r²SCAN run on a-In-Ga-O (cation ratio In:Ga = 1:5), O atom (bonded to 3 Ga; 3.51 Å from the defect) at an O vacancy (charge 0; the missing O was bonded to 1 In and 2 Ga; nearest metals Ga at 1.4 Å, In at 1.7 Å, Ga at 2.6 Å, Ga at 3.5 Å and Ga at 3.5 Å) (remark: such values missed their lab check; a learned potential made the glass; includes a lasting rearrangement of the glass) finished: ¹⁷O QCC (C_Q) = 5.39 MHz, electric field gradient asymmetry parameter = 0.19